Simulation summary

thermal atomic layer deposition of RuAl from RuCl4 followed by AlH(CH3)2 on the mixed Al/Ru-terminated RuAl(110) surface, doses: 10 Pa for 2 s then 100 Pa for 10 s, with 5 s purges
functional: a mean-field microkinetic model on RPBE//rev-vdW-DF2 (worse than guessing on published processes)
remark: this model missed its lab check; growth from the precursor alone may be false; some by-products' volatility is assumed; saturation is unsure, as dense layers rebuild the surface; no growth of RuAl, with solid C favoured; that may be false, as this functional puts deposition too far uphill
net Al atom uptake per ALD cycle at 100 °C: 0.00 atoms/nm²
net Ru atom uptake per ALD cycle at 100 °C: 0.00 atoms/nm²
net Al atom uptake per ALD cycle at 200 °C: 0.00 atoms/nm²
net Ru atom uptake per ALD cycle at 200 °C: 0.00 atoms/nm²
net Al atom uptake per ALD cycle at 300 °C: 0.0060 atoms/nm²
net Ru atom uptake per ALD cycle at 300 °C: 0.00 atoms/nm²

thermal ALD of CuAl on Al/Cu-terminated η2-CuAl(001) (axes b < c < a) from Cu(hfac)(cod), then Al(C2H5)3, doses: 10 Pa for 2 s then 100 Pa for 10 s, with 5 s purges, cod: 1,5-cyclooctadiene, hfac: hexafluoroacetylacetonate
functional: a mean-field microkinetic model on RPBE//rev-vdW-DF2 (worse than guessing on published processes)
remark: this model missed its lab check; the precursor already loosens a ligand as it lands; the model has no sink for the precursor's carbon, so any that stays limits growth; saturation is unsure, as dense layers rebuild the surface; no growth of CuAl, with solid Al2O3 favoured; that may be false, as this functional puts deposition too far uphill
net Al atom uptake per ALD cycle at 100 °C: 0.00 atoms/nm²
net Cu atom uptake per ALD cycle at 100 °C: 0.00 atoms/nm²
net Al atom uptake per ALD cycle at 200 °C: 0.00 atoms/nm²
net Cu atom uptake per ALD cycle at 200 °C: 0.00 atoms/nm²

thermal ALD of NiAl on Al-terminated NiAl(100) from Ni(EtCp)2, then Al(CH3)2Cl, then H2, doses: 10 Pa for 2 s then 100 Pa for 10 s then 100 Pa for 10 s, with 5 s purges
functional: a mean-field microkinetic model on rev-vdW-DF2 (worse than guessing on published processes)
remark: this model missed its lab check; the model has no sink for the precursor's carbon, so any that stays limits growth; no growth of NiAl, with solid C favoured; that may be false, as this functional puts deposition too far uphill; the co-reactant alone keeps depositing its own metal
net Al atom uptake per ALD cycle at 300 °C: 0.00 atoms/nm²
net Ni atom uptake per ALD cycle at 300 °C: 0.00 atoms/nm²

thermal ALD of Ni2Al3 on Al-terminated Ni2Al3(10-11) from Ni(PF3)4, then Al(CH3)2Cl, then H2, doses: 10 Pa for 2 s then 100 Pa for 10 s then 100 Pa for 10 s, with 5 s purges
functional: a mean-field microkinetic model on RPBE//rev-vdW-DF2 (worse than guessing on published processes)
remark: this model missed its lab check; saturation is unsure, as dense layers rebuild the surface; no growth of Ni2Al3, with solid C favoured; that may be false, as this functional puts deposition too far uphill
net Al atom uptake per ALD cycle at 200 °C: 0.00 atoms/nm²
net Ni atom uptake per ALD cycle at 200 °C: 0.00 atoms/nm²

thermal ALD of CuAl2 on Al/Cu-terminated θ-CuAl2(101) from Cu(P(CH3)3)(acac), then AlI3, then H2, doses: 10 Pa for 2 s then 100 Pa for 10 s then 100 Pa for 10 s, with 5 s purges, acac: acetylacetonate
functional: a mean-field microkinetic model on r²SCAN+rVV10//rev-vdW-DF2 (worse than guessing on published processes)
remark: this model missed its lab check; growth from the precursor alone may be false; the precursor already loosens a ligand as it lands; the model has no sink for the precursor's carbon, so any that stays limits growth; saturation is unsure, as dense layers rebuild the surface; no growth of CuAl2, with solid Al2O3 favoured; that may be false, as this functional puts deposition too far uphill; not yet steady
net Al atom uptake per ALD cycle at 400 °C: 0.00 atoms/nm²
net Cu atom uptake per ALD cycle at 400 °C: 0.00 atoms/nm²

thermal ALD of Al3Sc on Al/Sc-terminated Al3Sc(111) from ScI3, then Al(CH3)3, doses: 10 Pa for 2 s then 100 Pa for 10 s, with 5 s purges
functional: a mean-field microkinetic model on r²SCAN+rVV10//rev-vdW-DF2 (worse than guessing on published processes)
remark: this model missed its lab check; saturation is unsure, as dense layers rebuild the surface; the cycles deposit an excess of the co-reactant's metal, with solid C favoured; the co-reactant alone keeps depositing its own metal; not yet steady
net Al atom uptake per ALD cycle at 400 °C: 4.5 atoms/nm²

thermal ALD of ZrAl3 on Al-terminated D023-ZrAl3(110) from ZrI4, then Al(CH3CH(CH2)CH3)3, doses: 10 Pa for 2 s then 100 Pa for 10 s, with 5 s purges
functional: a mean-field microkinetic model on RPBE//rev-vdW-DF2 (worse than guessing on published processes)
remark: this model missed its lab check; growth; the co-reactant alone keeps depositing its own metal
net Al atom uptake per ALD cycle at 200 °C: 3.6 atoms/nm²
net Zr atom uptake per ALD cycle at 200 °C: 1.2 atoms/nm²

thermal atomic layer deposition of CoAl from CoCl2 followed by Al(C2H5)3 on the mixed Al/Co-terminated CoAl(110) surface, doses: 10 Pa for 2 s then 100 Pa for 10 s, with 5 s purges
functional: a mean-field microkinetic model on rev-vdW-DF2 (worse than guessing on published processes)
remark: this model missed its lab check; growth may be false or begin too cold, as the functionals may put it too far downhill; growth from the precursor alone may be false; by-products leave only because the model's crowding weakens their binding; self-limited growth, off the film's composition, with solid C favoured; growth may be false, as a reactant would probably just condense
net Al atom uptake per ALD cycle at 100 °C: 0.39 atoms/nm²

thermal ALD of IrAl on Al/Ir-terminated IrAl(110) from IrCp(CO)2, then Al(CH3)3, doses: 10 Pa for 2 s then 100 Pa for 10 s, with 5 s purges
functional: a mean-field microkinetic model on rev-vdW-DF2 (worse than guessing on published processes)
remark: this model missed its lab check; the model has no sink for the precursor's carbon, so any that stays limits growth; no growth of IrAl, with solid C favoured; that may be false, as this functional puts deposition too far uphill
net Al atom uptake per ALD cycle at 400 °C: 0.049 atoms/nm²
net Ir atom uptake per ALD cycle at 400 °C: 0.00 atoms/nm²